First-principles data

DFT (r2SCAN) predicts that ThHfCN (R3m) has a calculated E_gap of 0.00 eV.